First-principles data

With rev-vdW-DF2, we obtain for the reaction Ru(dmbd)(CO)* → Ru(dmbd)* + CO* on Al-terminated RuAl(100) (dmbd: 2,3-dimethylbutadiene) a Ru-C bond length in the transition state (breaking bond) of 2.70 Å, a magnitude of the imaginary vibrational wavenumber at the saddle point, slab kept rigid of 89 cm⁻¹, a net atomic Bader charges summed over the adsorbate in the transition state of -2.41 e and a change in forward activation energy on including zero-point energy of -0.03 eV.
Calculations on aqueous-phase scission of the silicon–oxygen bond in Si(OSiH3)3-OH (a molecular model for SiO2) by H3PO4 (3 further explicit waters, etchant at 1 mol/L, an alternative to the lowest path found, associative path) with PBE0-D3(BJ)/SMD//B3LYP-D4 (remark: this method missed its lab check) yield an activation free energy at 25 °C (largest rise from the reactants or any earlier minimum) of 69.7 kJ mol⁻¹.
With r2SCAN, we obtain for a Zn atom (bonded to 4 O; 3.59 Å from the defect) at an O vacancy (charge +2; the missing O was bonded to 2 In and 1 Zn; nearest metals In at 2.3 Å, Zn at 2.3 Å, In at 2.7 Å, Zn at 2.8 Å and Zn at 2.9 Å) in amorphous oxide of In and Zn in the atomic ratio 1:3 (remark: not checked against measurements; a learned potential made the glass; without the cell's charged background, about 0.2 eV higher per unit of positive charge; with the core hole its sign may differ) an initial-state chemical shift of the Zn 1s binding energy from its mean in the defect-free film of -0.13 eV and an initial-state zinc 1s core-electron binding energy minus that of the same atom without the defect of 0.03 eV.
With PBEsol at r²SCAN's lattice, we obtain for a complex of substitutional Ga on the Si site and substitutional N on the O site (Ga(Si)–N(O)) in α-quartz SiO2 (charge 0, C1 symmetry, atom: the defect's N, with 1 Si and 1 Ga as neighbours) an ωE (stiffest axis, all other atoms clamped) of 761 cm⁻¹.
Calculations on (0001)-oriented wurtzite-type GaN between Zr-terminated ZrB2(0001) electrodes at zero bias (8 cation planes thick, AlB2-type ZrB2 strained to fit the film, abrupt single-domain model) with PBEsol on r²SCAN+rVV10 geometries (remark: the same calculation in HSE06 missed its lab check; carriers spilled into the film in r2SCAN+rVV10, so barriers and fields reflect a pinned band edge, not the interface; in GaN, electron barriers came out too high and hole barriers too low) yield a Φn (P pointing away from the interface) of -1.01 eV, a φBn at the interface where P points from the film into the electrode of 0.37 eV, a hole Schottky barrier height with polarization pointing away from the interface of 2.89 eV and a φBp at the interface where P points from the film into the electrode of 1.51 eV.
Calculations on an O atom (of a hydroxyl; neighbours In at 2.22 Å (which has 6 O), In at 2.28 Å (5 O), In at 2.30 Å (5 O); H at 1.007 Å; 1.01 Å from the defect) at interstitial H (charge +1; as a hydroxyl; nearest metals In at 2.7 Å, Ga at 2.7 Å, In at 2.7 Å, In at 2.8 Å and In at 2.9 Å) in amorphous InGaZnO_x (In/Ga/Zn molar ratio 4/1/1) with r²SCAN with a full core hole (remark: such values missed their lab check; a learned potential made the glass) yield an oxygen K-edge absorption threshold shift ΔE relative to the same atom in the absence of the defect of 1.91 eV and a shift in the center of gravity of the O K-edge absorption relative to the same atom without the defect of 1.00 eV.
With HSE06 on r²SCAN geometries, we obtain for an In atom (bonded to 5 O; 3.66 Å from the defect) at an O vacancy (charge 0; the missing O was bonded to 1 In, 1 Ga and 1 Zn; nearest metals Ga at 1.6 Å, Zn at 1.6 Å, In at 2.0 Å, In at 3.5 Å and Ga at 3.6 Å) in amorphous InGaZnO_x (In/Ga/Zn molar ratio 2/1/2) (remark: such values missed their lab check, which had only other elements; a learned potential made the glass) a ¹¹⁵In quadrupolar coupling constant C_Q of -228 MHz.
Calculations on hydrogen interstitial in a-InGaZnO4 (168-atom sample no. 7) with r2SCAN (remark: a learned potential made the glass; the activation energy is too high, to judge by measurements) yield a long-range Em from the lowest-energy site in the +1 charge state of 1.24 eV.
Calculations on the gas-phase dissociation BH2(OtBu) → BH2 + OtBu with CCSD(T)//ωB97X-D3(BJ) (remark: not checked against measurements) yield a BDE at 0 K of 6.06 eV.
Calculations on cubic Rh (Fm-3m, cubic) (r2SCAN structure) with r²SCAN+SOC + Boltzmann transport with a constant mean free path (remark: the same calculation in r2SCAN missed its lab check) yield a 295 K ordinary Hall coeff. (low field, − for electrons, + for holes) of 0.003 ×10⁻¹⁰ m³/C.
With ωB97M-V//ωB97X-D3(BJ), we obtain for the gas-phase dissociation NsBu2 → CH3CH2CHNCH(CH3)CH2CH3 + CH3 (parent molecule: di-sec-butylaminyl radical) (remark: not checked against measurements) a BDE at 0 K of 0.83 eV.
With r2SCAN, we obtain for an O atom (bonded to 4 In; 2.80 Å from the defect) at an O vacancy (charge +2; the missing O was bonded to 3 In and 1 Zn; nearest metals Zn at 2.5 Å, In at 2.6 Å, In at 2.7 Å, In at 2.7 Å and In at 3.0 Å) in amorphous oxide of In and Zn in the atomic ratio 5:1 (remark: not checked against measurements; a learned potential made the glass; without the cell's charged background, about 0.2 eV higher per unit of positive charge; with the core hole its sign may differ) an initial-state chemical shift of the O 1s binding energy from its mean in the defect-free film of 1.19 eV and an initial-state oxygen 1s core-electron binding energy minus that of the same atom without the defect of 0.58 eV.
With LAK on r²SCAN geometries, we obtain for an O atom (bonded to 2 In and 2 Zn at 1.93 to 2.24 Å) in amorphous InGaZnO_x (In/Ga/Zn molar ratio 1/1/2) (defect-free, quenched sample 5) (remark: such values missed their lab check; a learned potential made the glass) a ¹⁷O quadrupolar coupling constant C_Q of 2.17 MHz.
With harmonic transition-state theory on r²SCAN+rVV10//rev-vdW-DF2, we obtain for the reaction Mo(N(CH3)2)4* → Mo(CH3NCH2)(N(CH3)2)3* + H* on Mo(110) precovered with 4.6 NH per nm² (1.75 nm² cell) (remark: the same calculation in rev-vdW-DF2 missed its lab check on clean surfaces' barriers; may be too fast, as any rise to the separated fragments isn't counted) a log10 of the rate constant of the forward reaction in s⁻¹ at 200 °C of 9.5, a log10 of the rate constant of the forward reaction in s⁻¹ at 300 °C of 10.1, a log10 of the rate constant of the forward reaction in s⁻¹ at 400 °C of 10.6 and a base-10 logarithm of the reaction probability per incident gas molecule at 300 °C, if not blocked by the layer of 0.0.
Calculations on a single layer of SnS-type SnSe (at +4% strain along the zigzag axis with the other axis held, relaxed from a polar start) with PBEsol with spin-orbit coupling (remark: not checked against measurements; the polar form is unstable; another form is lower than the polar one) yield a valence band edge Ev relative to the upper vacuum level (at fractional position 0.83 along the line from Γ to Y) of -4.309 eV and a conduction band minimum relative to the vacuum above (at 0.80 of the way from Γ to X) of -3.803 eV.
With HSE06 on r²SCAN geometries, we obtain for an O atom (bonded to 1 In and 2 Ga at 1.84 to 2.21 Å) in amorphous InGaZnO_x (In/Ga/Zn molar ratio 4/2/3) (defect-free, quenched sample 1) (remark: such values missed their lab check; a learned potential made the glass) a ¹⁷O quadrupolar coupling constant C_Q of -4.88 MHz.
Calculations on a near-interface O vacancy with added NH, for a-Al2O3 on a-InGaZnO4 (0.4 Å into the amorphous Al2O3 from interface 2) with HISS (remark: one site in one model; the passivant doesn't stay bonded at the defect; includes a wider rearrangement of the stack; an unsure charge correction; the same calculation in HSE06 missed its lab check) yield an ε(+4/+3) − E_VBM, a-InGaZnO4 of 1.89 eV and an ε(+3/0) − E_VBM, a-InGaZnO4 of 2.41 eV.
With rev-vdW-DF2, we obtain for the surface reaction SiH4* + Cl* ⟶ SiH3* + HCl* on the Cu(111) slab (remark: this method missed its lab check) a reaction barrier referenced to the separately adsorbed reactants of 0.87 eV.
Calculations on a complex of substitutional Li on the Ga site and H at an interstitial site (Li(Ga)–H(i)) in α-GaN (net spin 1 μB at charge 0 and 0 μB at charge -1) with r2SCAN (remark: such values missed their lab check) yield a ħω_eff, charge state q = 0, along the 0/-1 configuration coordinate of 28 meV, a reorganization energy in charge state -1, from the optimized geometry of charge state 0 of 0.23 eV, a Huang–Rhys factor in charge state -1, starting from the geometry of charge state 0 of 3.7, a ħω_eff, charge state q = -1, along the 0/-1 configuration coordinate of 39 meV and an emission linewidth at 0 K for electron capture by the 0 charge state of 0.31 eV.
Calculations on the reaction O(surface) + F2(g) → 2 F(surface) + 1/2 O2(g) on fluorinated wurtzite ZnO(0001), with 5.6 bridging F per nm², after replacing 0.9 O per nm² by 2 F each (1.08 nm² cell) with RPBE//r²SCAN+rVV10 (remark: not checked against measurements; a rebuilt layer, which a real surface needn't reach; the polar slab has an unscreened field) yield an average reaction energy from zero to this coverage of -4.40 eV.
With r2SCAN, we obtain for B/La co-substituted wurtzite AlN with cation-site fractions of 12.5% B and 12.5% La (stress-free, one quasi-random Al36B6La6N48 cell) (remark: the same calculation in r2SCAN+rVV10 missed its lab check) a square of the thickness-mode electromechanical coupling factor kt of 6.8 %.
Calculations on one fluorine atom introduced into the amorphous MoN structure (in one cell, at the highest saddle of the easiest endless path, with nearby atoms Mo 2.07, Mo 2.13, N 2.26, N 2.30, N 2.35, Mo 2.40, Mo 2.56 Å away, without zero-point energy) with RPBE on rescaled r²SCAN geometries (remark: not checked against measurements; for H in metallic glasses such barriers are mostly above the measured ones; a learned potential made the glass) yield an activation energy for permeation per atom relative to F2 gas of -0.09 eV.
With LAK ΔSCF on r²SCAN geometries, we obtain for the O atom (of those within 4 Å) whose 1s level changes most at an O vacancy (charge +2) in amorphous oxide of In and Zn in the atomic ratio 1:5 (remark: not checked against measurements; a learned potential made the glass; without the cell's charged background, about 0.2 eV higher per unit of positive charge; some sites include a lasting rearrangement of the glass) a ΔEB(O 1s) relative to the O average in the defect-free film (mean of 8 sites) of 0.09 eV, an O 1s BE shift vs. the defect-free film's O mean (lowest of 8 sites) of -0.68 eV, an O 1s core-level binding energy shift relative to the O average in the defect-free film (maximum over 8 sites) of 0.72 eV, an O 1s core-level shift (CLS) from the mean O 1s binding energy of the defect-free film, averaged over the 3 sites with 1 In and 3 Zn nearest neighbours of 0.23 eV and an avg. ΔBE(O 1s) (4 sites bonded to 4 Zn, vs. mean O BE of the defect-free film) of 0.17 eV.
Calculations on a Zn atom (bonded to 4 O; 3.42 Å from the defect) at interstitial H (charge -1; as a hydroxyl; nearest metals Zn at 2.4 Å, Ga at 2.4 Å, Zn at 2.6 Å, Ga at 2.9 Å and Zn at 3.2 Å) in amorphous In-Ga-Zn oxide (In:Ga:Zn = 1:3:6) with r2SCAN (remark: not checked against measurements; a learned potential made the glass; it may ionize in a larger cell; metals trap two of the electrons, and in HSE06 such forms are almost never as stable as charge +1; without the cell's charged background, about 0.2 eV higher per unit of positive charge; with the core hole its sign may differ) yield an initial-state chemical shift of the Zn 1s binding energy from its mean in the defect-free film of 0.13 eV and an initial-state zinc 1s core-electron binding energy minus that of the same atom without the defect of -0.05 eV.